Computed values

1. AlBP2 (R3m, no. 160), sheared by +1.2% between the [1-100] and [0001] axes: DFT (r2SCAN) theoretical direct band gap 1.826 eV
2. Y2CoPtB (P4/mmm, no. 123), (110)-plane biaxial strain: +3%: MACE-MPA-0 (machine-learned potential) (remark: without LO-TO splitting) top zone-centre optical mode 591 cm^-1